DFT-HSE06 run on Mg₄Zn₃ (101̄1) (space group P6₃/m), 7.7 Å film (remark: doubtful: it includes the strain energy of another functional's geometry) finished: surface formation energy = 0.80 J/m²